K4TiO4 (space group P-1)
functional: r²SCAN
mean Bader charge (K): 0.82 e
mean Bader charge (Ti): 2.15 e
mean Bader charge (O): -1.36 e

barium molybdenum oxide Ba3Mo2O8 (space group C2, monoclinic)
functional: r²SCAN+U
mean Bader charge (Ba): 1.63 e
mean Bader charge (Mo): 2.41 e
mean Bader charge (O): -1.21 e

V2MoO8 (space group Cm)
functional: r²SCAN+rVV10
mean Bader charge (V): 2.33 e
mean Bader charge (Mo): 2.90 e
mean Bader charge (O): -0.94 e

Na2TiOS2 (space group P2_1/c, monoclinic)
functional: r²SCAN
mean Bader charge (Na): 0.87 e
mean Bader charge (Ti): 2.00 e
mean Bader charge (O): -1.25 e
mean Bader charge (S): -1.25 e

intermetallic Ce5NiPb3 (space group P6_3/mcm, hexagonal)
functional: r²SCAN
mean Bader charge (Ce): 1.27 e
mean Bader charge (Ni): -1.24 e
mean Bader charge (Pb): -1.70 e

indium chromium sulfide InCr2S4 (space group Fd-3m, cubic)
functional: r²SCAN
mean Bader charge (In): 1.25 e
mean Bader charge (Cr): 1.36 e
mean Bader charge (S): -0.99 e

Zn2Te2O7 (space group P1, triclinic)
functional: r²SCAN
mean Bader charge (Zn): 1.41 e
mean Bader charge (Te): 2.87 e
mean Bader charge (O): -1.22 e

cesium thallium manganese chloride CsTlMnCl4 (space group P2_1/m, monoclinic)
functional: r²SCAN+U+rVV10
mean Bader charge (Cs): 0.88 e
mean Bader charge (Tl): 0.75 e
mean Bader charge (Mn): 1.37 e
mean Bader charge (Cl): -0.75 e

intermetallic Ca6In5Bi (space group Cmmm, orthorhombic)
functional: r²SCAN
mean Bader charge (Ca): 1.32 e
mean Bader charge (In): -1.25 e
mean Bader charge (Bi): -1.65 e

Ba2Pt3AuZn4 (space group P-4m2)
functional: r²SCAN
mean Bader charge (Ba): 1.33 e
mean Bader charge (Pt): -1.13 e
mean Bader charge (Au): -0.69 e
mean Bader charge (Zn): 0.36 e

C14H15NO5 (space group P-1, triclinic)
functional: r²SCAN+rVV10
mean Bader charge (C): 0.42 e
mean Bader charge (H): 0.09 e
mean Bader charge (O): -1.19 e
mean Bader charge (N): -1.35 e

copper indium telluride CuInTe2 (space group R3m, rhombohedral)
functional: r²SCAN+rVV10
mean Bader charge (Cu): 0.21 e
mean Bader charge (In): 0.76 e
mean Bader charge (Te): -0.48 e

lithium actinium silver germanide LiAcAgGe2 (space group I-4m2, tetragonal)
functional: r²SCAN
mean Bader charge (Li): 0.85 e
mean Bader charge (Ac): 1.69 e
mean Bader charge (Ag): -0.49 e
mean Bader charge (Ge): -1.03 e

intermetallic LiSr3Cd (space group Cmcm, orthorhombic)
functional: r²SCAN
mean Bader charge (Sr): 0.93 e
mean Bader charge (Cd): -3.17 e

LiNpSbS4 (space group Imma, orthorhombic)
functional: r²SCAN+rVV10
mean Bader charge (Li): 0.90 e
mean Bader charge (Np): 2.03 e
mean Bader charge (Sb): 1.32 e
mean Bader charge (S): -1.06 e

ordered CeI1.5Cl1.5 (space group P-6, hexagonal)
functional: r²SCAN+U
mean Bader charge (Ce): 2.00 e
mean Bader charge (I): -0.58 e
mean Bader charge (Cl): -0.75 e

ordered Ba0.5Sr0.5RhSn (space group P4mm, tetragonal)
functional: r²SCAN
mean Bader charge (Ba): 1.14 e
mean Bader charge (Sr): 1.31 e
mean Bader charge (Rh): -0.84 e
mean Bader charge (Sn): -0.39 e

In6SnCl8 (space group R-3)
functional: r²SCAN+rVV10
mean Bader charge (In): 0.76 e
mean Bader charge (Sn): 1.33 e
mean Bader charge (Cl): -0.73 e

Ca2AlO3Cl (space group P4/nmm, tetragonal)
functional: r²SCAN+rVV10
mean Bader charge (Ca): 1.57 e
mean Bader charge (Al): 2.57 e
mean Bader charge (O): -1.63 e
mean Bader charge (Cl): -0.82 e

magnesium iron cobalt germanide Mg2FeCoGe2 (space group Ibam, orthorhombic)
functional: r²SCAN
mean Bader charge (Mg): 1.59 e
mean Bader charge (Fe): -0.09 e
mean Bader charge (Co): -0.29 e
mean Bader charge (Ge): -1.41 e

intermetallic VMo (space group Imma, orthorhombic)
functional: r²SCAN
mean Bader charge (V): 0.59 e
mean Bader charge (Mo): -0.59 e

Ir3Te4Se2 (space group C2/m, monoclinic)
functional: r²SCAN
mean Bader charge (Ir): -0.20 e
mean Bader charge (Te): 0.30 e
mean Bader charge (Se): -0.30 e

potassium cadmium gallium oxide KCd2GaO4 (space group I-42m, tetragonal)
functional: r²SCAN
mean Bader charge (K): 0.82 e
mean Bader charge (Cd): 1.23 e
mean Bader charge (Ga): 1.88 e
mean Bader charge (O): -1.29 e

Ag7Zr6F31 (space group R-3)
functional: r²SCAN
mean Bader charge (Ag): 0.83 e
mean Bader charge (Zr): 2.91 e
mean Bader charge (F): -0.75 e